DFT results

[RPA@PBEsol//r²SCAN+rVV10] atomic O adsorbed on Ru(0001), with a full layer of H in fcc hollows, coverage 0.99 per nm² (remark: not checked against measurements; at best metastable, as a reacted form is lower in r2SCAN+rVV10; a bond of the surface opens): adsorption energy (negative if bound) = -3.15 eV
[r²SCAN+rVV10//rev-vdW-DF2] atomic F adsorbed on Co(0001) (remark: the same calculation in rev-vdW-DF2 missed its lab check): adsorption energy (negative if bound) = -4.57 eV, formation energy (against HF(g) and H2(g)) = -0.90 eV
[vdW-DF2] adsorbed PH₃ on clean Pnma NiSi(010), with b the shortest cell edge, coverage 0.89 per nm², intact (remark: not checked against measurements; the thin slab distorts; the surface is metastable, as it has a lower form; at best metastable, as a reacted form is lower in r2SCAN+rVV10): adsorption energy (negative if bound) = -0.61 eV
[r²SCAN+rVV10] Zr(NMe2)4 adsorbed on Si(100)-(2×1), with one OH and one H on each dimer, and every OH on the same side of the row, coverage 0.85 per nm², intact (remark: not checked against measurements; at best metastable, as a reacted form is lower in r2SCAN+rVV10): adsorption energy (negative if bound) = -1.28 eV
[ωB97M-V//r²SCAN+rVV10] Ta(NtBu)(NEt2)3 adsorbed on hydroxylated monoclinic HfO2(-111), with 2.3 terminal OH and 2.3 bridging OH per nm², coverage 0.57 per nm², intact (remark: not checked against measurements; at best metastable, as a reacted form is lower in r2SCAN+rVV10): adsorption energy (negative if bound) = -1.69 eV
[rev-vdW-DF2//r²SCAN+rVV10] Si2H6 adsorbed on hydroxylated α-Al2O3(0001), with 15.3 bridging OH per nm², coverage 0.73 per nm², intact (remark: not checked against measurements): adsorption energy (negative if bound) = -0.36 eV
[r²SCAN+rVV10] H₂S on the unpassivated, Ti-terminated (111) surface of TiN, coverage 1.08 per nm², intact (remark: this method missed its lab check; the slab's magnetism is unchecked; the slab's magnetism is probably much exaggerated; at best metastable, as a reacted form is lower in r2SCAN+rVV10): adsorption energy (negative if bound) = -1.45 eV
[r²SCAN+rVV10] MeOH adsorbed on bare Pd(111), coverage 0.95 per nm², intact (remark: this method missed its lab check): adsorption energy (negative if bound) = -0.69 eV
[r²SCAN+rVV10//rev-vdW-DF2] CH3OH adsorbed on Si-terminated Mo3Si(110) (remark: the same calculation in rev-vdW-DF2 missed its lab check): adsorption energy (negative if bound) = -0.84 eV, formation energy (against CH4(g), H2O(g) and H2(g)) = 0.44 eV
[CCSD(T)-corrected RPA+rSE//r²SCAN+rVV10] SiCl₄ on low-cristobalite SiO₂(101) with OSiMe3 and OH densities of 2.4 and 2.4 per nm², respectively, coverage 0.61 per nm², intact (remark: not checked against measurements; distant slab atoms move, so it may depend on the cell's size; one of several forms of this termination): adsorption energy (negative if bound) = -0.39 eV
[r²SCAN+rVV10] MoO₂Cl₂/(2×2)-O/Ir(111) with a quarter monolayer of fcc-site O, coverage 0.98 per nm², intact (remark: not checked against measurements; a bond of the surface opens): adsorption energy (negative if bound) = -2.71 eV
[rev-vdW-DF2//r²SCAN+rVV10] Ti(NMe2)4 adsorbed on a free sheet of graphene, coverage 0.77 per nm², intact (remark: not checked against measurements): adsorption energy (negative if bound) = -0.62 eV
[HSE06-D3//r²SCAN+rVV10] Si₂H₆ adsorbed on hydroxylated rutile SnO₂(110), with 4.7 terminal OH and 4.7 bridging OH per nm², coverage 0.78 per nm², intact (remark: not checked against measurements; depends on the slab's thickness; at best metastable, as a reacted form is lower in r2SCAN+rVV10): adsorption energy (negative if bound) = -0.50 eV
[r²SCAN+rVV10//rev-vdW-DF2] CH3CH2CH2CH3 adsorbed on Si-terminated C49-TiSi2(021) (axes a < c < b) (remark: the same calculation in rev-vdW-DF2 missed its lab check): adsorption energy (negative if bound) = -0.35 eV, formation energy (against CH4(g) and H2(g)) = 1.86 eV
[r²SCAN+rVV10] Ni(CO)₄ adsorbed on the bare (111) facet of Cu, coverage 1.14 per nm², intact (remark: this method missed its lab check): adsorption energy (negative if bound) = -1.19 eV
[HSE06-D3//r²SCAN+rVV10] ClF₃ on an isolated monolayer of MoS₂, coverage 0.72 per nm², intact (remark: not checked against measurements): adsorption energy (negative if bound) = -0.32 eV